Calculated properties

In2(CN2)3 (R-3c)
functional: a calculation of effective masses (r2SCAN on HSE06's structure, without spin-orbit coupling)
energy of the lowest opposite-spin conduction state above the conduction band minimum: 0.00 eV
vertical energy gap from the conduction band edge to the next band up: 1.21 eV
closest approach in energy of the top valence band to the next lower band around the VBM: 0.00 eV
minimum eigenvalue of the hole effective-mass tensor: 2.27 m₀
largest principal effective mass of holes: 3.40 m₀
splitting between the spin-up and spin-down valence band maxima: 0.00 eV